First-principles data

Y2Bi12GeRuO24 (R-3); DFT (r2SCAN); formation energy from the elements -1.57 eV/atom